{"compound": "α-cristobalite SiO2(101) surface with 4.9 Si-H groups per nm²", "system": "reaction SiMe3(NMe2) → SiMe3* + NMe2* (opening one of the surface's Si-O bonds; SiMe3(NMe2) = (dimethylamino)trimethylsilane), 1.63 nm² supercell", "method": "r2SCAN+rVV10", "Bader charge of the reacting O atom at the transition state [e]": -1.66, "Bader charge of the reacting N atom at the transition state [e]": -1.52}
{"compound": "clean alpha-Al2O3 (0001)", "system": "reaction SiMe2(NMe2)2 → SiMe2(NMe2)* + NMe2* (dissociative adsorption), 1.37 nm² surface cell", "method": "r2SCAN+rVV10", "Bader charge of the reacting O atom at the transition state [e]": -1.67, "Bader charge of the reacting Al atom at the transition state [e]": 2.56, "Bader charge of the reacting Si atom at the transition state [e]": 2.95, "Bader charge of the reacting N atom at the transition state [e]": -1.54}
{"compound": "amorphous HfO2 with 6.7 OH per nm²", "system": "reaction O-H* + Hf(NMe2)4 → O-Hf(NMe2)3* + HNMe2 (Hf(NMe2)4 = tetrakis(dimethylamido)hafnium) at a full inhibitor layer of hexafluoroacetylacetone (enol) (bound by Hhfac + OH* → C5HO2F6* + H2O; 2.5 per nm²), 1.19 nm² cell", "method": "r2SCAN+rVV10", "remark": "a surface atom is drawn up, over an unknown barrier; an unconfirmed saddle; one patch of a glass that a learned potential made", "Bader charge of the reacting O atom at the transition state [e]": -1.30, "Bader charge of the reacting H atom at the transition state [e]": 0.56, "Bader charge of the reacting Hf atom at the transition state [e]": 2.44, "Bader charge of the reacting N atom at the transition state [e]": -1.25}